{"formula": "SrCdO2", "sg": "#123", "xc": "CHGNet 0.3.0 (machine-learned potential)", "elastic stiffness c44 [GPa]": 9.63, "Poisson's ratio from the Hill-averaged bulk and shear moduli": 0.362}
{"formula": "Mg2HfGeO6", "sg": "#146", "xc": "SevenNet-0 (machine-learned potential)", "elastic stiffness c44 [GPa]": 64.23, "Poisson's ratio from the Hill-averaged bulk and shear moduli": 0.287, "polycrystalline longitudinal elastic wave velocity v_l [km/s]": 6.357, "transverse sound velocity v_t of the polycrystalline aggregate [km/s]": 3.472, "Debye temperature from elastic wave velocities [K]": 519.8}